Computed values

We ran rev-vdW-DF2 with spin-orbit coupling on a bilayer of PtSSe (S-Pt-Se from the bottom) on PtS2 in AbC AbC stacking (sites lettered from the bottom, anions in capitals, strained to a common lattice) (remark: not checked against measurements) and found that its VB maximum position w.r.t. the vacuum above the slab (at 0.23 of the Γ→K segment) is -5.004 eV, its proportion of the valence-band-edge state localised in layer 1 from the bottom is 40 %, its proportion of the valence-band-edge state localised in layer 2 from the bottom is 60 %, its conduction band minimum at 0.87 of the way along Γ–K relative to the top vacuum level is -4.462 eV, its contribution of layer 1 from the bottom to the conduction band minimum is 26 % and its contribution of layer 2 from the bottom to the conduction band minimum is 74 %.

When a parallel bilayer of GaSe-type AlSe in AbbA BccB stacking (stacking listed bottom to top, anions in uppercase) is calculated with LDA (remark: not checked against measurements), the valence-band maximum (VBM) vs. vacuum above the slab is -5.761 eV and the conduction band minimum relative to the top vacuum level is -4.222 eV.

We ran optB86b-vdW on a parallel bilayer of WSi2N4 in AbBcBbA BcCaCcB stacking (at +2% biaxial strain, sites lettered from the bottom, anions in capitals) (remark: not checked against measurements) and found that its valence-band maximum (VBM) vs. vacuum above the slab is -4.944 eV and its conduction band minimum relative to the top vacuum level is -3.533 eV.

When a ZrS2 monolayer on a polar CuGaP2Se6 monolayer (√3×√3 ZrS2 on the Cu-free side of the 1×1 polar layer, rotated 30°, polar layer strained to match and polarized away from the interface) is calculated with HSE06 on r2SCAN+rVV10 geometries (remark: not checked against measurements), the valence-band maximum (VBM) referenced to the upper vacuum level, at the zone-folded K point of the supercell is -6.471 eV, the proportion of the valence-band-edge state localised in layer 1 from the bottom is 99 %, the proportion of the valence-band-edge state localised in layer 2 from the bottom is 1 %, the conduction band minimum relative to the vacuum above, at M in the supercell's folded zone is -5.102 eV, the contribution of layer 1 from the bottom to the conduction band minimum is 1 % and the contribution of layer 2 from the bottom to the conduction band minimum is 99 %.